Task: estimate the hybrid DFT (HSE06) result for lithium hexafluorohafnate [No. 162].
Answer: theoretical band gap E_g 9.90 eV

Q: What does r2SCANh give for Lu6In5RhO18 [No. 8]?
A: The theoretical band gap E_g is 2.04 eV.

Q: What does hybrid DFT (HSE06) give for CaYO(BO3) [No. 62]?
A: The theoretical band gap E_g is 6.06 eV.

Q: What does hybrid DFT (HSE06) give for SrSn2O3 [No. 54]?
A: The theoretical band gap E_g is 3.00 eV.